First-principles data

Formula & Space group & Theory & Remark & Heat of formation [eV per atom] \\
\hline
orthorhombic Ba$_2$MgP$_2$ & Cmc2$_1$, #36 & r2SCAN meta-GGA & - & -1.20 \\
monoclinic Rb$_2$Li$_2$ThO$_4$ & C2/m, #12 & mBEEF & doubtful: it includes the strain energy of another functional's geometry & -2.52 \\
tetragonal SrAg$_2$S$_2$ & I4$_1$/amd, #141 & r2SCAN meta-GGA & - & -1.06 \\
trigonal Co$_2$Zn$_2$Ge & P$\bar{3}$m1, #164 & SevenNet-0 (machine-learned potential) & - & -0.15 \\